Simulation summary

| formula | symmetry | method | result |
|---|---|---|---|
| ScIr2Ga4 | R-3m | HSE06 hybrid DFT | volume 16.0 Å³/atom |
| InAuNiSn | P3m1 | PET-OMat-S (machine-learned potential) | elastic constant C44 38.27 GPa; Poisson's ratio (Hill average) 0.349; longitudinal speed of sound in a polycrystal 3.513 km/s; transverse speed of sound in a polycrystal 1.690 km/s; elastic Debye temperature 207.7 K |